crystal; space group; theory; result; measured
Pd₁₂Bi₃Te; P4/mmm; r2SCAN meta-GGA; "⟨q_Bader⟩(Pd) -0.18 e; ⟨q_Bader⟩(Bi) 0.68 e; ⟨q_Bader⟩(Te) 0.16 e"; -
K₃SnGe₂Br₉; P3̄m1; r2SCAN+rVV10; enthalpy of formation -1.14 eV atom⁻¹; -
Ra₃Bi₂MgO₉; P3̄m1; r2SCAN meta-GGA; "Drude plasma frequency 0.50 eV; Fermi-surface rms average of vF 2.20 ×10⁵ m/s; ρλ 664 ×10⁻¹⁶ Ω m²; ħω_p,min 0.50 eV; Drude plasma energy (maximum over directions) 0.51 eV; ρ × λ (best axis) 649 ×10⁻¹⁶ Ω m²"; -
Y₄CuSe₃; I4/mmm; r2SCAN meta-GGA; "lightness (L*) 65; CIELAB red-green coordinate a* 3; yellowness (b*) 7; CIE 1976 a,b chroma 8"; -
Ca2Pd3AgSb4; P-4m2; r2SCAN meta-GGA; N(EF) including spin-orbit coupling 0.31 per eV per atom; -
KCo₂F₆; C2/m; r2SCAN+U; net magnetization 0.00 μB/atom; -
UTl₃; Pm3̄m; r2SCAN meta-GGA; enthalpy of formation -0.04 eV atom⁻¹; formation enthalpy -60.2 kJ/mol (AuCu3 type, 298 K, dynamic differential calorimetry)
Sc₂CuAs; P2₁/m; r2SCAN meta-GGA; "principal component of the electric field gradient at the copper site 3.45 ×10²¹ V/m²; ηQ(Cu) 0.68; Cu quadrupolar coupling constant CQ (absolute value) 18.4 MHz; maximum copper nuclear quadrupole resonance (NQR) frequency 9.86 MHz; principal component of the electric field gradient at the arsenic site 1.65 ×10²¹ V/m²; ηQ(As) 0.38"; -
ZnScInF₆; P312; r2SCAN meta-GGA; "E_hull 67 meV/atom; cohesion energy 4.57 eV atom⁻¹; crystallographic density Dx 3.72 g cm⁻³"; -
BaCaWF₇; P2₁/c; HSE06 hybrid DFT; computed VBM–CBM gap 3.80 eV; -
Tl₂AcScTe₄; P2/m; r2SCAN+rVV10; "electron occupation of the 5f subshell per actinium atom 0.5; Ac 5f-band center vs. VBM (occupied states) -3.43 eV; electron occupation of the 5s subshell per tellurium atom 1.7; Te 5s-band center vs. VBM (occupied states) -11.06 eV; electron occupation of the 5p subshell per tellurium atom 4.5; Te 5p-band center vs. VBM (occupied states) -2.58 eV"; -
RhIn₆Sb₂; P6̄2m; r2SCAN+rVV10; "reflectivity (450 nm) 65 %; reflectivity (550 nm) 69 %; reflectivity (633 nm) 70 %; reflectivity (650 nm) 70 %"; -
Rb₄CaCl₆; R3̄c; r2SCAN+rVV10; "average QTAIM atomic volume of Rb 27.9 Å³; average QTAIM atomic volume of Ca 12.8 Å³; average QTAIM atomic volume of Cl 35.5 Å³"; -
KOsH2Cl8; P-1; r2SCAN+rVV10; "H quadrupolar coupling constant CQ (absolute value) 0.142 MHz; maximum hydrogen nuclear quadrupole resonance (NQR) frequency 0.107 MHz"; -
Ca₂Ga; P6̄2m; r2SCAN meta-GGA; "reflectivity (450 nm) 44 %; reflectivity (550 nm) 67 %; reflectivity (633 nm) 72 %; reflectivity (650 nm) 72 %"; -
LaIr₂Al₉; I4₁/amd; r2SCAN meta-GGA; "Drude plasma frequency 2.49 eV; Fermi-surface rms average of vF 3.20 ×10⁵ m/s; ρλ 28.3 ×10⁻¹⁶ Ω m²; ħω_p,min 1.87 eV; Drude plasma energy (maximum over directions) 3.40 eV; ρ × λ (best axis) 16.3 ×10⁻¹⁶ Ω m²"; -
K2Sc2UTe6; C2/m; r2SCAN+rVV10; "electron occupation of the 3p subshell per potassium atom 6.0; K 3p-band center vs. VBM (occupied states) -14.24 eV; electron occupation of the 3d subshell per scandium atom 1.6; electron occupation of the 6d subshell per uranium atom 2.5; electron occupation of the 5f subshell per uranium atom 2.9; U 5f-band center vs. VBM (occupied states) -0.70 eV"; -
YCoF₆; C2; HSE06 hybrid DFT; "magnitude of the largest Co magnetic moment within atomic spheres 3.23 μ_B; magnitude of the largest F magnetic moment within atomic spheres 0.11 μ_B"; -
C₁₃H₉Fe₂NO₆S; P1̄; r2SCAN+rVV10; atomic volume 11.4 Å³ per atom; -
FeRh₂Ir; I4̄m2; r2SCAN meta-GGA; computed E_gap with SO coupling 0.00 eV; -
Sc₄Co₃Pd; P4/mmm; r2SCAN meta-GGA; "Re εr at 633 nm wavelength 3.9; imaginary relative permittivity (2nk) at 633 nm 13"; -
PbHfGeO5; C2/c; r2SCAN meta-GGA; CBM effective mass 1.20 mₑ; -
La₂Zn₃In₃; Pmmm; r2SCAN meta-GGA; "C44 28.7 GPa; C55 46.5 GPa; C66 34.1 GPa"; -
NaCu₄S₄; P3̄m1; r2SCAN meta-GGA; "S–S nearest-neighbor distance 2.11 angstrom; shortest Cu–S distance 2.22 angstrom; shortest Na–S distance 2.92 angstrom"; -
ScMgRhAu; F-43m; r2SCAN meta-GGA; "shortest Mg–Rh distance 2.80 angstrom; shortest Sc–Au distance 2.80 angstrom"; -
NbMnRuIr; F4̄3m; r2SCAN meta-GGA; net magnetization 1.22 μB/atom; -
BaCrS₂; P4/nmm; HSE06 hybrid DFT; CBM effective mass 1.10 mₑ; -
C₁₂H₁₀N₂NiO₄; C2/c; r2SCAN+rVV10 shifted to the HSE06 gap; "long-wavelength limit of the optical refractive index n∞ 1.65; high-frequency dielectric constant ε∞ 2.73; n at 589 nm 1.68; long-wavelength birefringence 0.111; refractive-index anisotropy at 589 nm 0.117; reciprocal dispersive power 31"; -
ordered SrPd₂Ge₀.₅Si₁.₅; P4̄m2; r2SCAN meta-GGA; computed VBM–CBM gap 0.00 eV; -
Mg₂FeCo₃; R3̄m; r2SCAN meta-GGA; "orbital-resolved DOS at EF for Fe 3d (eV⁻¹ per Fe atom) 0.69; orbital-resolved DOS at EF for Co 3d (eV⁻¹ per Co atom) 0.56"; -
LuFe₆Ge₆; P6/mmm; r2SCAN meta-GGA; computed VBM–CBM gap 0.00 eV; -
ZnPbP14; Pnma; r2SCAN meta-GGA; "G-modulus 21.4 GPa; Young's modulus 51.8 GPa; Poisson's ratio (μ) 0.21; crystallographic density Dx 3.42 g cm⁻³; bulk modulus of elasticity 22.6 GPa; AU 3.1"; -